With hybrid DFT (HSE06), we obtain for the alpha-Zn3(PO4)2(11-2) surface (terminated by Zn over ZnO2, from the bulk band edges) an E_vac − E_CBM of 3.04 eV.
Calculations on the orthorhombic MgSn2O3(001) surface (Pnma, orthorhombic) (terminated by O over MgSn, from the bulk band edges) with hybrid DFT (HSE06) yield an E_vac − E_CBM of 2.92 eV.
With hybrid DFT (HSE06), we obtain for the tetragonal ThNI(001) surface (P4/nmm, tetragonal) (terminated by I over Th, from the bulk band edges) an E_vac − E_CBM of 2.80 eV.
With DFT (r2SCAN), we obtain for the monoclinic Na2BeGeO4(001) surface (P21/c, monoclinic) (terminated by O over Be, from the bulk band edges) an E_vac − E_CBM of 1.78 eV.
Calculations on the (01-1) surface of Ca4ZrTi3Si4O20 (P-1) (ending in O over O and Ca2Si2O2, from the bulk band edges) with hybrid DFT (HSE06) yield an E_vac − E_CBM of 3.94 eV.
Calculations on the (11-20) surface of rhombohedral LaAlO3 (R-3c) (ending in 2 O over O, from the bulk band edges) with hybrid DFT (HSE06) yield an E_vac − E_CBM of 2.17 eV.
Calculations on the double perovskite LiLa2OsO6(001) surface (terminated by a half layer of La2O2 over 2 O, LiOs, 2 O, La2O2 and 2 O, from the bulk band edges) with hybrid DFT (HSE06) yield an E_vac − E_CBM of 1.48 eV.
With hybrid DFT (HSE06), we obtain for the monoclinic Y2TiVO6(010) surface (P21/c, monoclinic) (terminated by O over O and Y, from the bulk band edges) an E_vac − E_CBM of 2.45 eV.
Calculations on the orthorhombic SnS(010) surface (Cmcm, orthorhombic) (terminated by Sn over S, from the bulk band edges) with hybrid DFT (HSE06) yield an E_vac − E_CBM of 3.75 eV. As measured, SnS (Pnma) has an electron affinity of 3.65 eV (single crystal, 300 K, XPS and IPES).
With DFT (r2SCAN), we obtain for the (110) surface of Y2Ru2O7 (Fd-3m) (ending in half a plane of O over half a plane of YRu, half a plane of O and YRuO3, from the bulk band edges) an E_vac − E_CBM of 4.22 eV.
With r²SCAN+rVV10, we obtain for the triclinic Ba4Si2Te5Se3(011) surface (P1, triclinic) (terminated by Ba over Te, from the bulk band edges) an E_vac − E_CBM of 2.37 eV.
Calculations on the (001) surface of C8HN4O2Rb (P21/c) (ending in N over C, from the bulk band edges) with r²SCAN+rVV10 yield an E_vac − E_CBM of 5.12 eV.
Calculations on the pseudobrookite Fe2TiO5(001) surface (terminated by Fe over O, from the bulk band edges) with r²SCAN+U yield an E_vac − E_CBM of 3.28 eV.
Calculations on the monoclinic CuMg2InSe4(001) surface (Cm, monoclinic) (terminated by Cu over Se, from the bulk band edges) with r²SCAN+rVV10 yield an E_vac − E_CBM of 4.28 eV.
Calculations on the monoclinic Ag2SO3(001) surface (P21/c, monoclinic) (terminated by O over Ag, from the bulk band edges) with hybrid DFT (HSE06) yield an E_vac − E_CBM of 3.31 eV.
Calculations on the cotunnite-type SrH2(001) surface (terminated by H over Sr, from the bulk band edges) with DFT (r2SCAN) yield an E_vac − E_CBM of 0.91 eV.